Calculated properties

1. cobalt manganese titanium oxide (Co$_3$Mn$_3$Ti$_2$O$_{16}$) (Cm, monoclinic): r2SCAN+U second-order elastic constant C$_{11}$ 294 GPa, second-order elastic constant C$_{12}$ 97.6 GPa, second-order elastic constant C$_{13}$ 96.8 GPa, second-order elastic constant C$_{22}$ 301 GPa, second-order elastic constant C$_{23}$ 95.8 GPa, second-order elastic constant C$_{33}$ 217 GPa